Within r²SCAN+U, tetragonal Ca₂F₆Ni (P4₂/mnm) is found to have an average Bader charge of Ca of 1.68 e, an average Bader charge of Ni of 1.51 e and an average Bader charge of F of -0.81 e. Within r²SCAN, tetragonal Cs₄F₁₀Sr₃ (I4/mmm) is found to have an average Bader charge of Cs of 0.91 e, an average Bader charge of Sr of 1.69 e and an average Bader charge of F of -0.87 e. cubic Ag₇As (Fm-3m) was studied in r²SCAN, where its average Bader charge of Ag equals 0.03 e and its average Bader charge of As equals -0.24 e. Within r²SCAN, monoclinic Ba₂CoN₂ (C2/m) is found to have an average Bader charge of Ba of 1.28 e, an average Bader charge of Co of 0.55 e and an average Bader charge of N of -1.56 e.